formula  case  method  remark  result
zinc oxide  Y dopant on a Zn site, charge +1, atom: Zn with 4 O at 1.94 to 2.01 Å, 3.2 Å from the defect  HSE06 ΔSCF on r²SCAN geometries  such values missed their lab check, which had only other elements  ΔE_B(Zn 2p) relative to the perfect crystal 0.55 eV
InGaZnO4 in a low-density amorphous state at 5.53 g/cm³  Zn atom (with a share of the trapped electrons; neighbours O at 1.97, 1.98 and 2.10 Å; nearest metal Ga at 2.34 Å; 3.58 Å from the defect) at interstitial H (charge -1; as a hydroxyl; nearest metals In at 2.5 Å, Ga at 2.6 Å, In at 2.8 Å, In at 2.8 Å and Zn at 2.9 Å)  HSE06 ΔSCF on r²SCAN geometries  not checked against measurements; a learned potential made the glass; it may ionize in a larger cell; metals trap two of the electrons, and in HSE06 such forms are almost never as stable as charge +1; without the cell's charged background, about 0.2 eV higher per unit of positive charge  Zn 2p binding energy relative to the average for zinc in the defect-free film -0.36 eV
amorphous In-Ga-Zn oxide (In:Ga:Zn = 4:1:1)  Zn atom (neighbours O at 1.92, 1.97, 2.03 and 2.44 Å; nearest metal Zn at 2.84 Å; 3.95 Å from the defect) at an O vacancy (charge +2; the missing O was bonded to 3 In and 1 Ga; nearest metals Ga at 1.6 Å, In at 2.1 Å, In at 2.5 Å, In at 2.8 Å and In at 3.3 Å)  HSE06 ΔSCF on r²SCAN geometries  not checked against measurements; a learned potential made the glass; without the cell's charged background, about 0.2 eV higher per unit of positive charge  Zn 2p binding energy relative to the average for zinc in the defect-free film 0.29 eV
In-Ga-Zn oxide (amorphous, 1:1:2 metal atomic ratio)  Zn atom (neighbours O at 1.97, 2.03 and 2.11 Å; H at 1.64 Å; nearest metal Zn at 2.77 Å; 1.64 Å from the defect) at interstitial H (charge -1; as H on metal; nearest metals Zn at 1.6 Å, Zn at 1.9 Å, Zn at 2.6 Å, Ga at 2.8 Å and Zn at 3.2 Å)  HSE06 ΔSCF on r²SCAN geometries  not checked against measurements; a learned potential made the glass; usually not the lowest form at this charge; without the cell's charged background, about 0.2 eV higher per unit of positive charge  Zn 2p binding energy relative to the average for zinc in the defect-free film 0.73 eV